DFT results

formula, symmetry, functional, reflectivity (450 nm) [%], reflectivity (550 nm) [%], reflectivity (633 nm) [%], reflectivity (650 nm) [%]
AlAg4Mg, Amm2, r²SCAN, 68, 69, 72, 73
RuNb2Ta, F-43m, r²SCAN, 62, 61, 65, 66